Simulation summary

DFT-PBE predicts that cubic Cl6Cs2Ir (#225) has an atomic volume of 32.9 Å^3/atom. SCAN predicts that TiCoNiAl (P4mm) has an atomic volume of 12.2 Å^3/atom.